Computed values

Formula  System  Functional  Remark  Combined formation (lowest) and long-range migration energy, E_f + Eb, in the +1 charge state [eV]
H at an interstitial site in low-density amorphous InGaZnO4, ρ = 5.53 g cm⁻³  mean over samples, EF = Ec, versus ½H2  HSE06 (relaxed in HSE06)  a learned potential made the glass; the activation energy is too high, to judge by measurements  0.38
interstitial H in amorphous In-Ga-Zn oxide (In:Ga:Zn = 1:3:2)  168-atom sample no. 3, Fermi level at the conduction band minimum, against ½H2  hybrid DFT (HSE06)  a learned potential made the glass; the activation energy is too high, to judge by measurements  0.57
interstitial hydrogen in amorphous indium hafnium oxide (In:Hf = 5:1)  mean over samples, EF = Ec, versus ½H2  hybrid DFT (HSE06)  a learned potential made the glass; the activation energy is too high, to judge by measurements on In-Ga-Zn oxides  0.26
interstitial hydrogen in amorphous tin zinc oxide (Sn:Zn = 1:1)  155-atom supercell, sample 6, EF at the CBM, referenced to ½H2  hybrid DFT (HSE06)  a learned potential made the glass; the activation energy is too high, to judge by measurements on In-Ga-Zn oxides  0.01
interstitial H in amorphous In-Sn-Zn-O with an In:Sn:Zn atomic ratio of 3:1:2  145-atom supercell, sample 2, EF at the CBM, referenced to ½H2  hybrid DFT (HSE06)  a learned potential made the glass; the activation energy is too high, to judge by measurements on In-Ga-Zn oxides  -0.30
interstitial H in amorphous In-Sn-Zn-O with an In:Sn:Zn atomic ratio of 4:1:1  150-atom supercell, sample 4, EF at the CBM, referenced to ½H2  HSE06 (relaxed in HSE06)  a learned potential made the glass; the activation energy is too high, to judge by measurements on In-Ga-Zn oxides  -0.14